First-principles data

[HISS] Mg4ScZn5(101) slab (space group P4/mmm, No. 123), 12.8 Å thick film: vacuum work function = 3.9 eV
[r2SCAN] ZrInTe(100) slab (space group I4/mmm, No. 139), 4.0 Å thick film: vacuum work function = 4.2 eV
[r2SCAN] Sc4PdIn3 (space group P4/mmm), (110) surface, 4.6 Å film: vacuum work function = 3.6 eV
[HSE06] YNi4Ga2Al (space group R-3m), (10-10) surface, 3.5 Å film (remark: doubtful): vacuum work function = 3.5 eV